{"formula": "NaAgPuBr5", "sg": "C2/c", "xc": "r²SCAN+U", "saturation magnetisation μ_0M_s [T]": 0.21}
{"formula": "V2NaRb3Br9", "sg": "C2/m, monoclinic", "xc": "HSE", "calculated smallest direct gap [eV]": 0.84}
{"formula": "C7H12Cl3NO4S", "sg": "P-1, triclinic", "xc": "HSE", "calculated smallest direct gap [eV]": 3.96, "calculated band gap including spin-orbit coupling [eV]": 3.94}
{"formula": "Ni4Y2GeSb3", "sg": "P-4m2, tetragonal", "case": "121Sb Mössbauer spectrum", "xc": "r²SCAN", "site-averaged isomer shift δ_IS (rel. to InSb) [mm/s]": 2.20}
{"formula": "Ag4CaSb2", "sg": "R-3m, rhombohedral", "case": "121Sb Mössbauer spectrum", "xc": "r²SCAN", "isomeric shift of Sb referred to InSb [mm/s]": 0.69, "electric quadrupole interaction parameter eQV_zz for antimony [mm/s]": -1.56, "electric field gradient V_zz at Sb [×10²¹ V/m²]": 3.55, "asymmetry parameter η of the Sb EFG tensor": 0.00}
{"formula": "GaMn8V3", "sg": "P3m1, trigonal", "xc": "r²SCAN", "number of electrons in occupied 4p states per Ga atom": 2.8, "DOS-weighted average of E − E_F over occupied Ga 4p states [eV]": -3.58}
{"formula": "Ru2VTi", "sg": "Fm-3m, cubic", "xc": "r²SCAN", "L* value": 84, "CIELAB a*": -3, "CIELAB b*": 0.00, "C*_ab": 3}
{"formula": "Bi4Au3Gd3", "sg": "I-43d, cubic", "xc": "r²SCAN+rVV10", "minimum Au–Bi interatomic distance [Å]": 2.86, "minimum Gd–Au interatomic distance [Å]": 3.09}